DFT results

- NiSb2 (Pa-3): GGA-PBEsol bulk modulus 104 GPa
- PtAu (Pmmn): PET-OMAD-S (machine-learned potential) bulk modulus 210 GPa
- V11Co (Immm): GGA-PBEsol bulk modulus 206 GPa
- Cs2BaCd2Se4 (C2/m): SevenNet-0+D3(BJ) (machine-learned potential) bulk modulus 22 GPa
- Ta3AgAu (I4mm): SevenNet-l3i5 (machine-learned potential) bulk modulus 159 GPa
- Co1 Cu3 Sc4 (P4/mmm, no. 123): SevenNet-l3i5 (machine-learned potential) bulk modulus 104 GPa
- Na2BiInSe4 (P2/m): PET-OMat-S (machine-learned potential) bulk modulus 35 GPa
- TaNbCl6Br2 (C2): MACE-MPA-0+D3(BJ) (machine-learned potential) bulk modulus 14 GPa
- Ir3 Mg2 Zn3 (Amm2, no. 38): MACE-MPA-0 (machine-learned potential) bulk modulus 140 GPa
- Cs2SCl4Br2 (I4/mmm): PET-OMat-S (machine-learned potential) bulk modulus 11 GPa
- Pb1 S1 Se1 Ta1 (C2/m, no. 12): MACE-MPA-0 (machine-learned potential) bulk modulus 61 GPa
- Cr1 Pd3 Ti4 (P4/mmm, no. 123): r²SCAN bulk modulus 166 GPa
- Ag1 Au4 (C2/m, no. 12): SevenNet-l3i5 (machine-learned potential) (remark: doubtful) bulk modulus 125 GPa
- Co3 Nb4 (P6/mmm, no. 191): GGA-PBEsol bulk modulus 226 GPa
- Ag2 Au4 La1 (I4/mmm, no. 139): SevenNet-0 (machine-learned potential) bulk modulus 98 GPa
- Nb2WRh3Al6 (Cmmm): r²SCAN bulk modulus 186 GPa